formula	case	functional	remark	result
polar orthorhombic (Pca21) HfO2 with Sc on 12.5% of the cation sites and compensating vacancies on 3.12% of the O sites	(111) film at 0% biaxial strain, one quasi-random Hf28Sc4O62 cell, uniform polarization reversal through the tetragonal structure	r²SCAN+rVV10	the tetragonal structure is distorted	mean anion displacement relative to the cations 0.471 Å; effective charge of an anion over its travel -1.95 e
V_As near the interface of coherently strained Al0.25Ga0.75As on GaAs(001)	9.2 Å into the GaAs from interface 1, site bonded to 4 Ga	DFT-r2SCAN	one site in one model; one charge is only metastable; the same calculation in HSE06 missed its lab check	ε(+3/+2) − E_VBM, GaAs -0.16 eV; ε(+3/+1) − E_VBM, GaAs -0.28 eV; ε(+2/+1) − E_VBM, GaAs -0.40 eV